First-principles data

Crystal, Symmetry, Case, Theory, Remark, Result
Ge(100)-(2×1) with H-Ge-Ge-H surface dimers, -, "reaction Ge-H* + Hf(NMe2)4 → Ge-Hf(NMe2)3* + HNMe2 (ligand exchange on a hydrogen-ended surface), cell cross-section 1.28 nm² parallel to the surface", HSE06-D3(BJ)//r2SCAN+rVV10, not checked against measurements, "reactant adsorption energy (negative if bound) -0.84 eV; energy change on going from the separated reactants to the separated products -0.76 eV; product-complex energy relative to the separated reactants (products adsorbed, not yet desorbed) -1.09 eV; desorption energy E_des (gaseous product) 0.33 eV"
substitutional Al at a site 4.0 Å below the Rh(110) surface, -, -, BEEF-vdW on rescaled rev-vdW-DF2 geometries, "the same calculation in rev-vdW-DF2 missed its lab check on pure metals; reference state: run without spin, though it may be magnetic", segregation energy relative to the equivalent site 5.2 Å below the surface (negative if this site is favored) -0.04 eV
free-standing α-PbO2-type (Pbcn) TiO2(100) slab with 4 cation layers, -, "clean slab, indexed to a 4.5 × 5.5 × 4.9 Å bulk cell", one-shot HSE06 on r2SCAN+rVV10 orbitals and geometries, this method missed its lab check; the k-mesh can miss a band edge, E_vac − E_VBM(bulk) averaged over both surfaces 8.86 eV
ordered Hf0.5Zr0.5O2, #7, "titanium replacing hafnium, polar orthorhombic phase, Hf and Zr in alternate (001) planes, charge -1, spin 1/2, about C1 symmetry, nucleus: O with 2 Zr at 2.12 to 2.24 Å, 1 Ti at 2.14 Å and 1 Hf at 2.21 Å, 2.14 Å from the atom with the most spin", HSE06, -, principal component of A(¹⁷O) with the smallest absolute value -1.38 MHz; intermediate-magnitude principal value of the ¹⁷O hyperfine tensor 4.07 MHz; ¹⁷O principal hyperfine coupling constant (largest in magnitude) 4.23 MHz; core contribution to the ¹⁷O Fermi contact term 0.26 MHz
the reaction CH3NH* → CH3* + NH* on Al/Rh-terminated RhAl(110), -, -, RPBE//rev-vdW-DF2, -, "ETS − EIS, with the adsorbed reactant as initial state 1.83 eV"
amorphous In-Ga mixed oxide with a molar In-to-Ga ratio of 2:1, -, "O atom (bonded to 2 In and 1 Ga; 2.61 Å from the defect) at interstitial H (charge +1; as a hydroxyl; nearest metals Ga at 2.3 Å, Ga at 2.5 Å, In at 2.7 Å, In at 3.1 Å and In at 3.3 Å)", r2SCAN, "not checked against measurements; a learned potential made the glass; includes a lasting rearrangement of the glass; without the cell's charged background, about 0.2 eV higher per unit of positive charge; with the core hole its sign may differ", "O 1s binding energy shift in the initial-state approximation, relative to the O mean in the pristine film -0.30 eV; defect-induced initial-state shift in the O 1s binding energy of the same atom -0.12 eV"
the gas-phase reaction GaHI2 → GaHI + I, -, -, r2SCAN-D4//PBE0-D3(BJ), not checked against measurements, bond dissociation enthalpy at 298 K 285.5 kJ/mol
H interstitial in amorphous In-Ga-Zn-O (In:Ga:Zn = 3:1:1), -, "+1 charge state, OH with O bonded to In×3 (2.14/2.25/2.40 Å), d(H···O) = 1.78 Å to the next O", r2SCAN, a learned potential made the glass; this method's wavenumbers just missed their lab check, harmonic ν(O-H) 3243 cm⁻¹; O–H distance 0.990 Å; Bader charge of the hydrogen atom 0.62 e
"SiH4 adsorbed on bare cubic TaN(100), distorted", -, "coverage 0.65 per nm², intact", RPA@PBEsol//r2SCAN+rVV10, "not checked against measurements; distant slab atoms move, so it may depend on the cell's size; the thin slab distorts; the surface is metastable, as it has a lower form; at best metastable, as a reacted form is lower in r2SCAN+rVV10", "adsorption energy, defined as E(adsorbate/surface) − E(surface) − E(free adsorbate) -0.83 eV"
CaPd2Ge2, #139, geometry optimized at the r²SCAN level, HSE06, -, ρ₀λ product along a (constant mean free path approximation) 11.2 ×10⁻¹⁶ Ω m²; ρ₀λ product along c (constant mean free path approximation) 11.2 ×10⁻¹⁶ Ω m²; constant-mean-free-path ρλ (harmonic mean over the three principal axes) 11.2 ×10⁻¹⁶ Ω m²
clean Pt(111) surface after uptake of 11.2 Br atoms/nm², -, simulation cell with a 0.80 nm² cross-section parallel to the surface, rev-vdW-DF2//r2SCAN+rVV10, "a rebuilt layer, which a real surface needn't reach; r2SCAN+rVV10 missed its lab check on level shifts; r2SCAN+rVV10's magnetism here may be an artefact", electronic work function 6.45 eV; Δφ vs. the unmodified surface 0.52 eV
Si(100)-(2×1) passivated with one H per dimer atom (two per dimer), -, "etch step (*Si)2(*SiH)SiH + H2O(g) → (*Si)(*SiH)SiH(OH) + *SiH (H2O breaking the Si-Si back bond), simulation cell with a 1.18 nm² cross-section parallel to the surface", RPBE//r2SCAN+rVV10, not checked against measurements, reactant adsorption energy before reaction (negative means binding) 0.11 eV; energy of the product relative to the separated reactants 0.40 eV
"Ru(0001), with a quarter layer of O in hcp hollows (2×2)", -, "reacted HI (split into I (on Ru) and H (on Ru)), coverage 0.99 per nm²", r2SCAN on r2SCAN+rVV10 geometries, other products may be lower, post-adsorption work function φ 4.88 eV
palladium vacancy on the palladium-terminated (10-11) face of Pd2Si in the Fe2P structure, -, "bulk-truncated surface, most stable termination", r2SCAN, "not checked against measurements; a lower path may exist; the crystal distorts easily, so it may depend on the cell; the path runs obliquely to this direction", "modulus of the imaginary normal-mode frequency at the saddle-point configuration, across [010] 1.5 THz"
appearance of Cl⁺ from gaseous MoO2Cl(OH) under electron impact (co-products: MoO2(OH) + 2 e⁻), -, -, ωB97M-V//ωB97X-D3(BJ), not checked against measurements, thermochemical threshold at 0 K 17.16 eV
gaseous CoBr(CO)3, -, name: bromotricarbonylcobalt, r2SCAN-D4//ωB97X-D3(BJ), not checked against measurements; the double hybrid and the other functionals disagree; a ground state's spin is unsure, vertical electron affinity 1.68 eV
gaseous Ta(OEt)4, -, name: tetraethoxotantalum, r2SCAN-D4//ωB97X-D3(BJ), not checked against measurements, vertical IE 6.08 eV; IE_ad 4.28 eV; vertical electron affinity 0.09 eV; EA_ad 0.58 eV; vertical detachment energy of the anion 0.96 eV
"the aqueous conversion of [MoF(OH)5]²⁻ (octahedral, triplet) to [MoOF(OH)3]²⁻ (trigonal bipyramidal, singlet)", -, balanced by liquid water, LC-ωPBE-D3(BJ)/SMD//B3LYP-D4 with no outer waters, not checked against measurements, ΔG⦵ at 25 °C 35.2 kJ/mol
clean Ir(111) surface, -, "Si atom (in C2H6NSi; bonded to N, and to 3 Ir of the surface) of reacted SiH3(NMe2) (split into C2H6NSi (on Ir) and 3 × H (on Ir)), areal coverage of 0.98 per square nanometer", r2SCAN ΔSCF on r2SCAN+rVV10 geometries, not checked against measurements; other products may be lower, "core-level Si 2p3/2 binding-energy shift (relative to Si bonded to 3 H and N in gaseous SiH3(NMe2), after adding the adsorbate-free surface's work function) -1.11 eV; initial-state part of the Si 2p3/2 shift (relative to Si bonded to 3 H and N in gaseous SiH3(NMe2), after adding the adsorbate-free surface's work function) 2.21 eV; final-state (screening) part of the Si 2p3/2 shift (relative to Si bonded to 3 H and N in gaseous SiH3(NMe2), after adding the adsorbate-free surface's work function) -3.32 eV"
2H-WSe2, -, "nitrogen interstitial, Δμi = 0 for all elements, relative to the elemental phases", HSE06, a lower state may be missing; not checked against measurements, midgap formation energy 2.86 eV; thermodynamically stable charge state at EF = E_VBM + Eg/2 -1 e; E_form at the VBM (q = 0) 2.91 eV; E_form at the VBM (q = -1) 3.62 eV
an adlayer of CH2CHCH2 on Ni/Si-terminated NiSi(111), -, 1.16 nm² cell, rev-vdW-DF2, -, "work function at a coverage of 0.9 per nm² 4.52 eV; adsorbate Bader charge, averaged over the adlayer, at 0.9 adsorbates/nm² -1.73 e; work function at a coverage of 1.7 per nm² 4.20 eV; adsorbate Bader charge, averaged over the adlayer, at 1.7 adsorbates/nm² -1.75 e; work function at a coverage of 2.6 per nm² 3.96 eV; adsorbate Bader charge, averaged over the adlayer, at 2.6 adsorbates/nm² -1.77 e"
"Al(CH3CH(CH2)CH3)2Cl adsorbed on a (100)-oriented, aluminum-terminated RuAl substrate", -, -, r2SCAN+rVV10//rev-vdW-DF2, the same calculation in rev-vdW-DF2 missed its lab check on binding energies, adsorption free energy in the harmonic approximation at 200 °C and 10 Pa -0.69 eV; adsorption free energy in the harmonic approximation at 300 °C and 10 Pa -0.38 eV; adsorption free energy in the harmonic approximation at 400 °C and 10 Pa -0.08 eV
T′-La2PdO4, -, geometry optimized at the r²SCAN level, PBEsol + Boltzmann transport with a constant mean free path, "not checked against measurements; it has a gap, or nearly one, in some functional, so may be no metal", "transverse ordinary magnetoresistance Δρ/ρ0 (three-axis mean, B × mean free path = 100 T·nm) 1.3 %; transverse ordinary magnetoresistance Δρ/ρ0 (three-axis mean, B × mean free path = 1000 T·nm) 34 %; ordinary (orbital) longitudinal magnetoresistance averaged over three axes at a field–mean-free-path product of 100 T nm 1.2 %; ordinary (orbital) longitudinal magnetoresistance averaged over three axes at a field–mean-free-path product of 1000 T nm 13 %"
perovskite-phase BaTiO3 with Ca occupying 2 of the Ba sites in 8 formula units, -, "stress-free crystal modeled by one SQS with P4mm symmetry, pseudocubic lattice constants a ≤ b ≤ c", LDA, not checked against measurements; the perovskite cell's tilts and polarity may come from its cation order; includes local shifts around the defects, polar displacement parallel to a averaged over titanium sites 0.000 Å; b component of the average Ti polar displacement 0.000 Å; mean Ti polar displacement along the c axis 0.152 Å
gas-phase dissociative electron attachment e⁻ + CuCl(NMe3) → Cu(NMe3) + Cl⁻, -, -, B2GP-PLYP-D3(BJ)//ωB97X-D3(BJ), not checked against measurements, thermochemical threshold at 0 K 1.52 eV
"O vacancy whose neighbors include 2 N in place of 2 O, near the interface of a-HfO2 on a-InGaZn4O7", -, 0.6 Å from interface 1 on the amorphous InGaZn4O7 side, HSE06, one site in one model; one charge is only metastable; the glass itself may hold the carrier; the defect moves or rebonds away from this site; includes a wider rearrangement of the stack; this method missed its lab check, thermodynamic charge-state transition energy (+2/+1) measured from the valence band top of amorphous InGaZn4O7 3.10 eV
"MoOCl4 on fluorinated m-HfO2(-111), surface F density 18.3 × 10¹⁴ cm⁻²", -, "adsorbed as the whole molecule, 0.76 per square nanometre", ωB97M-V//r2SCAN+rVV10, "not checked against measurements; the surface is metastable, as it has a lower form", "adsorption energy, defined as E(adsorbate/surface) − E(surface) − E(free adsorbate) -0.84 eV"
bixbyite In2O3, -, "iridium replacing indium, Wyckoff 8a site, 6-fold coordinated by O, mean neighbour distance 2.18 Å", HSE06, a lower state may be missing, q_max (stable charge states) 3 e; lowest stable charge state 0.00 e
rearranged OH-terminated amorphous InGaZnO4 with 1.7 OH/nm² replaced by F, -, "reaction OH(surface) + 1/2 F2(g) → F(surface) + 1/2 O2(g) + 1/2 H2(g), simulation cell with a 1.16 nm² cross-section parallel to the surface", RPBE//r2SCAN+rVV10, not checked against measurements; one patch of a glass that a learned potential made, mean differential reaction energy over the range from zero to this coverage -0.86 eV
splitting of surface-bound SiH3Cl into adsorbed SiH2Cl and one hydrogen adatom on the silicon-terminated (111) face of C54-structure TiSi2 precovered with 8.8 extra silicon atoms per square nanometer, -, 1.36 nm² of surface per periodic cell, optB88-vdW//rev-vdW-DF2, the same calculation in rev-vdW-DF2 missed its lab check on clean surfaces' barriers, "ETS − EIS, with the adsorbed reactant as initial state 1.03 eV; Ea,rev (from separately adsorbed products) 1.48 eV; Ea,app (from the gas-phase reactant) 0.63 eV"
the reaction CNH* → NH* + C* on Co/Si-terminated CoSi(100), -, -, harmonic transition-state theory on RPBE//rev-vdW-DF2, the surface itself rearranges, base-10 logarithm of the per-site reverse rate constant in s⁻¹ at 300 °C and unit coverages 5.6
TiAl3, #139, "lithium replacing titanium, chemical potentials bounded by the elemental phases or spontaneous vacancy formation, competing compounds not considered", PBEsol on r2SCAN geometries, not checked against measurements, "solution energy of Li under Ti-rich conditions, relative to bulk Li 1.55 eV; solution energy of Li under Al-rich conditions, relative to bulk Li -0.06 eV"